Sr3AlN3 in Cmce by HSE => theoretical band gap E$_{g}$ 2.34 eV
ordered BeTe$_{0.25}$Se$_{0.75}$ in #160 by HSE06 with spin-orbit coupling => theoretical band gap E$_{g}$ 2.00 eV
CoScTe in F-43m by HSE => theoretical band gap E$_{g}$ 1.29 eV
BeSiN$_{2}$ in #26 by HSE => theoretical band gap E$_{g}$ 6.40 eV
HgCuAgSiSe$_{4}$ in #82 by HSE => theoretical band gap E$_{g}$ 0.86 eV
OsRu$_{3}$Zr$_{2}$Si$_{2}$ in #224 by DD-RSH-CAM with spin-orbit coupling => theoretical band gap E$_{g}$ 0.66 eV
GaTi4Ge2SbO16 in Pmma by HSE => theoretical band gap E$_{g}$ 1.41 eV
MgLi$_{2}$Cs$_{3}$PSeS in #11 by HSE => theoretical band gap E$_{g}$ 2.47 eV
InHfAu$_{2}$ in #225 by r²SCAN => theoretical band gap E$_{g}$ 0.00 eV
alpha-GaF$_{3}$, spin-restricted by r²SCAN => theoretical band gap E$_{g}$ 6.11 eV [experiment: GaF3 (R-3c): band gap 9.8 eV]
K2Zn3Sb3 in P63/mcm by HSE => theoretical band gap E$_{g}$ 0.00 eV
Si$_{12}$B$_{13}$O$_{24}$N$_{13}$ in #174 by r²SCAN => theoretical band gap E$_{g}$ 3.73 eV
LaNb3W3MoS14 in P-6 by HSE => theoretical band gap E$_{g}$ 1.61 eV
Sr$_{3}$GeO$_{5}$ in #205 by r2SCAN+rVV10 => theoretical band gap E$_{g}$ 4.24 eV
In$_{7}$Cd$_{15}$MgCu$_{8}$BS$_{32}$ in #1 by r2SCANh => theoretical band gap E$_{g}$ 1.37 eV
SrN$_{2}$O$_{6}$ in #205 by r2SCAN+rVV10 => theoretical band gap E$_{g}$ 4.39 eV
Mo$_{3}$Ce$_{2}$O$_{12}$ in #113 by HSE => theoretical band gap E$_{g}$ 2.70 eV
GaIr$_{2}$Ta$_{2}$As in #122 by HSE => theoretical band gap E$_{g}$ 1.43 eV
ZrO$_{3}$H$_{2}$ in #14 by DD-r2SCANH with spin-orbit coupling => theoretical band gap E$_{g}$ 7.26 eV
ScY$_{3}$O$_{6}$ in #148 by PBE0 => theoretical band gap E$_{g}$ 6.95 eV
lithium niobite (NbLiO$_{2}$) by HSE => theoretical band gap E$_{g}$ 2.41 eV
V$_{4}$IrSc$_{3}$O$_{16}$ in #12 by r2SCAN+U => theoretical band gap E$_{g}$ 1.62 eV
BaCa23Zr4O32 in Cmmm by r2SCAN0 => theoretical band gap E$_{g}$ 6.59 eV
SnGa$_{2}$MgNa$_{4}$O$_{8}$ in #10 by HSE => theoretical band gap E$_{g}$ 4.84 eV
Hf2BBi in P63/mmc by r2SCAN+rVV10 => theoretical band gap E$_{g}$ 0.00 eV
Be$_{2}$HfMg$_{3}$B$_{26}$ in #2 by HSE => theoretical band gap E$_{g}$ 1.18 eV
AuLiO$_{2}$ in #12 by HSE => theoretical band gap E$_{g}$ 2.99 eV
Ga$_{2}$Zn$_{3}$N$_{4}$ in #186 by r²SCAN => theoretical band gap E$_{g}$ 0.24 eV
Nb$_{2}$TaC$_{3}$ in #139 by r²SCAN => theoretical band gap E$_{g}$ 0.00 eV
Ca$_{2}$HgO$_{4}$ in #12 by HSE => theoretical band gap E$_{g}$ 3.33 eV
Be(HCO$_{3}$)$_{2}$ in #20 by HSE => theoretical band gap E$_{g}$ 7.93 eV
LiNbO3-type SnMgO$_{3}$ by HSE => theoretical band gap E$_{g}$ 4.23 eV [experiment: SnMgO3 (phase not stated): optical gap 3.38 eV (film, direct allowed, spray-deposited from 1:1 Mg:Sn solution, annealed at 500 C, Tauc plot)]